DFT results

## monoclinic HfO2 (P21/c), Sc on Hf's site next to interstitial H, charge +1, spin 1/2, about C1 symmetry, nucleus: Hf with 7 O at 2.02 to 2.26 Å, 2.15 Å from the atom with the most spin
PBEsol on HSE06 geometries results
remark: the isotropic part lacks core polarization
¹⁷⁷Hf Fermi contact hyperfine interaction: -13.2 MHz
¹⁷⁷Hf dipolar HFC A_dip (A∥ = A_iso + 2A_dip): -0.38 MHz